Simulation summary

PBEsol+D3(BJ) run on rhombohedral Al7P4As3 (R3m), neutral V_As defect (site 2 of 3), 42-atom cell, from the pure elements (remark: doubtful: it includes the strain energy of another functional's geometry) finished: formation enthalpy = 4.0 eV
AM05 run on hexagonal NbBaO3 (P63/mmc) finished: average DOS within approximately ±0.4 eV of the Fermi level = 0.228 states/eV per atom
DFT-PBEsol run on ScSe, (001) film, about 8 Å thick, with In for the outermost Sc finished: computed Eg = 0.0 eV
DFT-PBE run on trigonal CoSi2 (P-3m1), (11-20) surface, 4.2 Å film finished: average DOS within approximately ±0.2 eV of the Fermi level = 0.997 states/eV per atom